Computed values

With r2SCAN-D4//ωB97X-D3(BJ), we obtain for an intermediate of the gas-phase ligand exchange NiCp(NO) + Al(CH3)3 → Ni(CH3)(NO) + Al(CH3)2Cp (singlet, with both the old and the new bonds) (remark: not checked against measurements; spin-contaminated) a 298 K enthalpy referenced to the isolated reactants of 26.5 kJ/mol.

With PW6B95-D3(BJ)//ωB97X-D3(BJ), we obtain for the reactant complex of the gas-phase abstraction Ga(C2H5)3 + Br → Ga(C2H4)(C2H5)2 + HBr (doublet) (remark: not checked against measurements) a 298 K enthalpy referenced to the isolated reactants of -158.8 kJ/mol.